A native O interstitial (O_{i}) in Sr2TiO(PO4)2 in No. 9 was studied in r²SCAN with HSE06 band edges, where its ε(2+/1+) − Ev equals 0.90 eV, its Ec − ε(2+/1+) equals 3.64 eV, its ε(1+/0) − Ev equals 1.61 eV, its Ec − ε(1+/0) equals 2.92 eV, its ε(0/2−) − Ev equals 2.90 eV and its Ec − ε(0/2−) equals 1.64 eV.